When Nb on Hf's site next to Si on Hf's site in monoclinic HfO2 (space group P21/c) (charge +1, atom: O with 1 Si at 1.70 Å and 3 Hf at 2.38 to 2.79 Å, 1.7 Å from the defect) is calculated with PBEsol ΔSCF on r2SCAN geometries (remark: such values missed their lab check), the O 1s core-level shift relative to the same site in the perfect crystal is 0.50 eV and the O 1s core-level binding energy shift relative to the average over O sites in the perfect crystal is 0.74 eV.
When an O atom (neighbours Ga at 1.90 Å (which has 5 O), Zn at 2.05 Å (4 O), Zn at 2.06 Å (4 O), In at 2.16 Å (7 O)) in non-crystalline In–Ga–Zn oxide with [In]:[Ga]:[Zn] = 4:1:1 (defect-free, quenched sample 6) is calculated with LAK ΔSCF on r2SCAN geometries (remark: not checked against measurements; a learned potential made the glass), the EB(O 1s) − ⟨EB(O 1s, defect-free film)⟩ is -0.06 eV.
We ran PBEsol ΔSCF on HSE06 geometries on an O atom (bonded to 1 H at 0.97 Å and 2 In at 2.09 to 2.17 Å; bonded to the added H; 0.9 Å into the amorphous InGaZnO4 from the interface) at a Ga vacancy with added 3 H (charge 0; 3.0 Å into the amorphous InGaZnO4 from the interface) in a stack of amorphous SiO2 on amorphous InGaZnO4 (remark: atoms' shifts narrowly missed their lab check; one small model of the interface; includes a wider rearrangement of the stack; an unsure alignment; atoms move off their sites) and found that its core-level shift (CLS) of O 1s from its mean binding energy inside the pristine (defect-free) amorphous InGaZnO₄ is 0.97 eV, its initial-state component of the O 1s binding-energy shift, referenced to the average peak position inside the pristine a-InGaZnO₄ is 0.11 eV and its O 1s CLS, screening part (ref. mean line inside defect-free a-InGaZnO₄) is 0.86 eV.
We ran LAK ΔSCF on r2SCAN geometries on an O atom (neighbours Ga at 1.91 Å (which has 4 O), Zn at 2.00 Å (4 O), Zn at 2.00 Å (4 O), Zn at 2.04 Å (4 O)) in Ga-Zn-O in the amorphous phase (Ga:Zn at. ratio 1:2) (defect-free, quenched sample 5) (remark: not checked against measurements; a learned potential made the glass) and found that its EB(O 1s) − ⟨EB(O 1s, defect-free film)⟩ is 0.31 eV.